Calculated properties

tetragonal rutile SnO2, defect pair of Ta at the Sn position and a Sn vacancy, defect charge of -3 by r2SCAN (remark: such values missed their lab check, which had only other elements) → Sn 3d ΔBE (initial state, defective minus perfect crystal, 2-atom average at 4.5 Å from the defect center) -1.08 eV, initial-state ΔEB(Sn 3d), defective minus perfect crystal, for a single atom 4.6 Å from the defect centre (lower signed value of 2 site types there) -1.64 eV, initial-state ΔEB(Sn 3d) w.r.t. perfect crystal (one atom at r = 4.6 Å from defect center, higher-valued of 2 site types at this r) -1.14 eV, initial-state Sn 3d core-level binding energy shift relative to the pristine crystal for an atom 4.9 Å from the defect center -0.77 eV